## Cd2OS (I-42d)
r2SCAN results
distance to the next valence band: 0.07 eV